Simulation summary

When a Re-for-Ti substitution in rutile titania (P42/mnm, no. 136) (charge 0, spin 3/2, about D2h symmetry, nucleus: Ti with 6 O at 1.93 to 1.99 Å, 3.58 Å from the atom with the most spin, mean of 4 alike) is calculated with r²SCAN on HSE06 geometries (remark: hardly checked against measurements for such a metal; the orbital term is left out, and may be large; in a test radical the isotropic part was over 25% off the all-electron value), the axial component of the ⁴⁷Ti hyperfine tensor, (A∥ − a_iso)/2 is -0.23 MHz.